Simulation summary

Q: What does PET-OMat-S (machine-learned potential) give for a (11-20)-oriented GaBN2 surface in R3m (7.2 Å film)?
A: The surface energy is 0.80 J/m2.

Q: What does HSE06@PBE give for a (110)-oriented rocksalt lithium chloride surface (14.3 Å film)?
A: The calculated smallest direct gap is 6.404 eV.
Experimentally, bulk LiCl (rock salt, Fm-3m) has a band gap of 9.4 eV (mostly low-temperature values).